{"compound": "Ti2N", "space_group": "P42/mnm", "system": "Pt on Ti's site", "method": "DFT (r2SCAN)", "local magnetic moment on Pt [μB]": 0.0, "relaxation volume [Å³]": 1.6, "shortest platinum-nitrogen distance [Å]": 2.12, "shortest platinum-titanium distance [Å]": 2.70}
{"compound": "Ti5Si3", "space_group": "P63/mcm", "system": "Pt migration by the vacancy mechanism, on Ti's site, paired with a vacancy of Ti", "method": "DFT (r2SCAN)", "remark": "a lower electronic state may exist", "local magnetic moment on Pt in the most stable configuration [μB]": 0.01, "relaxation volume in the lowest-energy state [Å³]": -10.7, "shortest Pt–Si interatomic distance in the most stable configuration [Å]": 2.51, "shortest Pt–Ti interatomic distance in the most stable configuration [Å]": 2.69}